First-principles data

formula; symmetry; system; functional; remark; result
La2Rh4AlGe3; P-4m2, #115; neutral Ge vacancy (VGe) (4-fold site), 30-atom cell; vdW-DF-cx; -; density of states within about 0.4 eV of the Fermi energy 0.534 states/eV per atom
PtPdNi2; R-3m; -; LDA; -; "density of states within about 0.4 eV of the Fermi energy 1.567 states/eV per atom; spin polarisation of the electronic states near the Fermi level -41.63 %; highest spin moment of any atom 0.694 Bohr magnetons"
Ti2MnRh2CuGa2; P-4m2, #115; -; PBEsol; -; density of states within about 0.4 eV of the Fermi energy 0.422 states/eV per atom
Ba2Mg4Sn3Ge; P-4m2; -; SOGGA; -; density of states within about 0.4 eV of the Fermi energy 0.301 states/eV per atom
güggenite (MgCu2O3); -; C dopant on an O site (CO) (5-fold site), 16.7% C; HSE06; -; density of states within about 0.4 eV of the Fermi energy 0.206 states/eV per atom
Sc5SiTe5; P-1, #2; Se dopant on a Te site (SeTe) (site 3 of 3), 1 in 15; PBEsol; -; density of states within about 0.4 eV of the Fermi energy 0.294 states/eV per atom
La2Ir2Cu; C2/m, #12; Hf dopant on a La site (HfLa), 1 in 12; HSE12s; -; density of states within about 0.4 eV of the Fermi energy 0.477 states/eV per atom
CaZnIn; P31m; neutral In vacancy (next to 6 Ca and 3 Zn), 27-atom cell; PBEsol; -; density of states within about 0.4 eV of the Fermi energy 0.552 states/eV per atom
HfZr3Zn8; P3m1, #156; -; r2SCAN+SOC; -; density of states within about 0.4 eV of the Fermi energy 0.914 states/eV per atom
Hf3Pt4Si4; C2/m; Sb substituting for Si (next to 3 Hf and 6 Pt), 1 in 12; r²SCAN; -; density of states within about 0.4 eV of the Fermi energy 0.309 states/eV per atom
In2PSb; P3m1, #156; -; AM05; -; density of states within about 0.4 eV of the Fermi energy 0.075 states/eV per atom
TiNb7Al4C4; P3m1, #156; -; vdW-DF3-opt1; -; density of states within about 0.4 eV of the Fermi energy 0.381 states/eV per atom
Nb2Ru3Ni3Al4; P1, #1; neutral Ni-on-Ru antisite defect (NiRu) (site 2 of 3), 36-atom cell; r²SCAN; -; density of states within about 0.4 eV of the Fermi energy 0.546 states/eV per atom
CmO2; Fm-3m, #225; -; r²SCAN; doubtful; "density of states within about 0.4 eV of the Fermi energy 0.579 states/eV per atom; spin polarisation of the electronic states near the Fermi level 100 %"
hcp silver; P63/mmc, #194; -; HSE06; -; density of states within about 0.4 eV of the Fermi energy 0.239 states/eV per atom
ScFe3; R-3m; neutral Fe vacancy (site 3 of 3), 36-atom cell; PBEsol; -; "density of states within about 0.4 eV of the Fermi energy 1.030 states/eV per atom; spin polarisation of the electronic states near the Fermi level -6.12 %; net μ_spin per cell 36.84 Bohr magnetons; highest spin moment of any atom 1.873 Bohr magnetons"
Sc4ZrAg3; P4/mmm, #123; Au dopant on an Ag site (AuAg) (14-fold site), 1 in 12; SOGGA11; -; density of states within about 0.4 eV of the Fermi energy 1.044 states/eV per atom
GdH3; P-3c1; neutral Gd vacancy, 24-atom cell; r²SCAN; -; "density of states within about 0.4 eV of the Fermi energy 0.087 states/eV per atom; net μ_spin per cell 34.25 Bohr magnetons; highest spin moment of any atom 6.761 Bohr magnetons"
BaIrPtGa2; P4/nmm, #129; -; PBEsol; -; density of states within about 0.4 eV of the Fermi energy 0.453 states/eV per atom
TaV2W2Si10; I4/mmm, #139; -; r2SCAN+SOC; -; density of states within about 0.4 eV of the Fermi energy 0.266 states/eV per atom
Y2Ga3Al3; R-3m, #166; neutral Y-on-Al antisite defect (YAl), 32-atom cell; PBEsol; -; density of states within about 0.4 eV of the Fermi energy 0.391 states/eV per atom
TaFe2Ni9; P4/mmm, #123; neutral Fe vacancy (VFe), 48-atom cell; r²SCAN; -; "density of states within about 0.4 eV of the Fermi energy 0.529 states/eV per atom; spin polarisation of the electronic states near the Fermi level -48.66 %; net μ_spin per cell 38.45 Bohr magnetons; highest spin moment of any atom 3.311 Bohr magnetons"
In2AlAs3; P-3m1, #164; -; HSE06; doubtful; density of states within about 0.4 eV of the Fermi energy 0.383 states/eV per atom
ZrTa2C3; C2/c, #15; neutral Ta-on-Zr antisite defect (TaZr), 36-atom cell; r2SCAN+SOC; -; density of states within about 0.4 eV of the Fermi energy 0.280 states/eV per atom